compound & symmetry & method & remark & formation energy [eV atom⁻¹] \\
\hline
ScAlGe & Cmcm & PET-MAD-S 1.6 (machine-learned potential) & - & -0.64 \\
Pb5SnZnTe7 & R3m & GGA-PBEsol & - & -0.31 \\
tetragonal Co$_4$AgAl$_5$ & P4/mmm & GGA-PBEsol & - & -0.51 \\
monoclinic Ge$_2$Se$_3$ & C2/c & GGA-PBEsol & - & -0.10 \\
rhombohedral SnBiTe$_3$ & R-3 & LDA & doubtful: it includes the strain energy of another functional's geometry & -0.12 \\
rhombohedral AgCu$_8$ & R-3 & GGA-PBEsol & - & 0.05 \\
tetragonal Ni$_3$Co$_4$Ga & P4/mmm & GGA-PBEsol & - & -0.07 \\
trigonal Co$_6$NiTi$_2$Si$_2$ & P3m1 & SevenNet-l3i5 (machine-learned potential) & - & -0.41 \\